Q: What does r2SCAN+D3(BJ) give for SiGe2N4 (Imma) (remark: doubtful: it includes the strain energy of another functional's geometry)?
A: The heat of formation is -0.53 eV atom⁻¹.